{"compound": "K₄Cl₃Br", "space_group": "#47", "method": "DFT-PBE", "theoretical VBM–CBM gap [eV]": 4.34}
{"compound": "SnPbSi₂Ge₄", "space_group": "#82", "system": "-1% equibiaxial strain in (001)", "method": "hybrid DFT (HSE06)", "theoretical VBM–CBM gap [eV]": 0.49}
{"compound": "LuTaN₂F₂", "space_group": "#115", "method": "HSE06@PBE", "theoretical VBM–CBM gap [eV]": 3.60}
{"compound": "CdSnSe₂", "space_group": "#99", "system": "fixed CdSnS₂ cell", "method": "TPSS", "theoretical VBM–CBM gap [eV]": 0.00}